Calculated properties

The (101) surface of MoCuAl4 (space group P4/mmm) (13.5 Å film) was studied in r²SCAN (remark: doubtful: the cells may differ in a second way, such as a distortion that only some of them made, so their differences needn't come from the stated change), where its surface energy γ equals 0.98 J m-2.

The (100) face of tetragonal calcium ruthenium iridium silicide (CaRuIrSi2) (space group I-4m2) (thickness t = 6.2 Å) was studied in rev-vdW-DF2 (remark: doubtful: it includes the strain energy of another functional's geometry), where its surface energy γ equals 2.12 J m-2.

Within MS-B86bl, the (10-10) face of trigonal PtB (platinum monoboride) (space group P-3m1) (thickness t = 8.0 Å) (remark: doubtful: it includes the strain energy of another functional's geometry) is found to have a surface energy γ of 1.66 J m-2.

Within PET-MAD-S 1.6 (machine-learned potential), the (10-11) face of hexagonal HfV6Sn6 intermetallic (space group P6/mmm) (thickness t = 4.1 Å) is found to have a surface energy γ of 1.37 J m-2.

the tetragonal Cs2NbSeCl5 (100) surface (space group I4mm) (thickness t = 10.9 Å) was studied in PET-OMAD-S+D3(BJ) (machine-learned potential), where its surface energy γ equals 0.27 J m-2.

Within r²SCAN, the (100) face of tetragonal strontium palladium phosphide (Sr2Pd4P3) (space group I-4m2) (thickness t = 6.3 Å) is found to have a surface energy γ of 1.18 J m-2.

The (100) face of tetragonal IrPt3 intermetallic (space group P4/nmm) (thickness t = 5.5 Å) was studied in HSE06 (remark: doubtful: it includes the strain energy of another functional's geometry), where its surface energy γ equals 1.95 J m-2.

Within r²SCAN, the (11-20) face of rhombohedral yttrium carbide (Y3C2) (space group R-3m) (thickness t = 9.0 Å) is found to have a surface energy γ of 1.57 J m-2.

The (100) face of tetragonal YNi2Al2 intermetallic (space group I4/mmm) (thickness t = 6.0 Å) was studied in r²SCAN, where its surface energy γ equals 1.65 J m-2.

Within r²SCAN, the (11-20) face of trigonal potassium lithium mercury fluoride (KLiHgF6) (space group P312) (thickness t = 8.1 Å) is found to have a surface energy γ of 0.22 J m-2.

The (001) surface of SrCuS2 (space group Cmcm) (9.0 Å film) was studied in HSE06 (remark: doubtful: it includes the strain energy of another functional's geometry), where its surface energy γ equals 0.47 J m-2.

The (10-10) face of trigonal YPd2ZnGa2 intermetallic (space group P-3m1) (thickness t = 11.0 Å) was studied in HSE06 (remark: doubtful: it includes the strain energy of another functional's geometry), where its surface energy γ equals 1.51 J m-2.

The (11-20) face of trigonal PtCuAl intermetallic (space group P-3m1) (thickness t = 6.4 Å) was studied in HSE06 (remark: doubtful: it includes the strain energy of another functional's geometry), where its surface energy γ equals 1.46 J m-2.

the orthorhombic Li2CdGeS4 (110) surface (space group Pmn21) (thickness t = 10.2 Å) was studied in r²SCAN, where its surface energy γ equals 0.34 J m-2.

Within PET-OMat-S (machine-learned potential), the (001) face of tetragonal Nb2W intermetallic (space group I4/mmm) (thickness t = 9.7 Å) is found to have a surface energy γ of 2.29 J m-2.

Within SevenNet-l3i5 (machine-learned potential), the (100) surface of Rb2KOCl (space group Cmcm) (4.1 Å film) is found to have a surface energy γ of 0.15 J m-2.

Within PBEsol, the (100) face of tetragonal LaIrAl3 intermetallic (space group I4mm) (thickness t = 6.4 Å) is found to have a surface energy γ of 1.46 J m-2.

Within PBEsol, the (100) face of monoclinic La4Pd2Ag5 intermetallic (space group P2/m) (thickness t = 14.8 Å) is found to have a surface energy γ of 0.99 J m-2.

Within r²SCAN+SOC, the tetragonal Y3Te2Se (100) surface (space group I4/mmm) (thickness t = 8.4 Å) (remark: doubtful: it includes the strain energy of another functional's geometry) is found to have a surface energy γ of 0.79 J m-2.

Within LDA, the tetragonal Sn4GeTe5 (100) surface (space group I4) (thickness t = 19.7 Å) (remark: doubtful: it includes the strain energy of another functional's geometry) is found to have a surface energy γ of 0.37 J m-2.

The (001) face of triclinic Au8ZnAl2 intermetallic (space group P-1) (thickness t = 6.6 Å) was studied in HSE06 (remark: doubtful: it includes the strain energy of another functional's geometry), where its surface energy γ equals 0.85 J m-2.

The (001) face of tetragonal potassium magnesium hydride (K2MgH4) (space group I4/mmm) (thickness t = 13.4 Å) was studied in SevenNet-0 (machine-learned potential), where its surface energy γ equals 0.11 J m-2.

The (110) face of orthorhombic calcium gold tin nitride (Ca4AuSnN2) (space group Amm2) (thickness t = 7.1 Å) was studied in MACE-MPA-0 (machine-learned potential), where its surface energy γ equals 0.92 J m-2.

Within LDA, the (110) face of tetragonal MgHfIr2 intermetallic (space group P4/mmm) (thickness t = 6.8 Å) (remark: doubtful: it includes the strain energy of another functional's geometry) is found to have a surface energy γ of 2.53 J m-2.